Calculations on Sc$_4$GeS$_2$ [Cmcm] with DFT (r2SCAN) yield a ratio of the second-largest to the largest principal plasma energy of 0.92, a fraction of incident solar radiation absorbed by a flat surface of 52 %, a visible light transmittance of a film 10 nm thick of 37 %, a quasi-static Q$_{LSPR}$ (−ε$_1$/ε$_2$) at 633 nm of 0.00, an optical reflectance for 633 nm light of 39 % and a reflectance contrast between polarisations at 633 nm of 7 points.

Calculations on the (1 1 0) surface plane of vanadium [Im$\bar{3}$m] with DFT (r2SCAN) yield an E$_{surf}$ of 2.6 J/m2. Experimentally, V (bcc, Im-3m) has a mean surface energy of 2.5 J/m².

With HSEsol, we obtain for Sn2Te3 [Pnma] a net spin moment of 0.0 Bohr magnetons per atom.

Calculations on CuAu-I AlInAs$_2$ with DFT (r2SCAN) yield a heat of formation of -0.5 eV/atom.